Calculated properties

- CH₃OH* → CH₃* + OH* on Rh(100): rev-vdW-DF2 (remark: not checked against measurements) ΔrE for separately adsorbed species -0.56 eV
- reaction Ir(C2H4)2(acac)* → Ir(C2H4)(acac)* + C2H4* on Ir(100), acac: acetylacetonate: optB88-vdW//rev-vdW-DF2 (remark: this method puts whole depositions too far uphill) ΔrE for separately adsorbed species -1.21 eV
- decomposition of adsorbed Al(Me-amd)Cl to adsorbed Al(Me-amd) and adsorbed Cl on RuAl(110) terminated by both Al and Ru, Me-amd: N,N'-dimethylacetamidinate: optB88-vdW//rev-vdW-DF2 (remark: this method puts whole depositions too far uphill) ΔrE for separately adsorbed species 0.20 eV